According to LDA on r2SCAN+rVV10 geometries, a short-circuited TiN(111)/Hf0.5Zr0.5O2(001)/TiN(111) capacitor with a polar Pca2_1 film and Ti-terminated electrodes (8-cation-layer single-domain film, chemically ordered alloy, rock-salt TiN electrodes strained to match it, abrupt interfaces, polarization relative to cubic fluorite, H-enriched top interface (1/2 atom added per outermost cation), polarized toward the bottom electrode) (remark: not checked against measurements; the film became distorted at an interface; the reference film became distorted at an interface) has a change in the top electron barrier on going from the stoichiometric to the off-stoichiometric interface of 0.08 eV.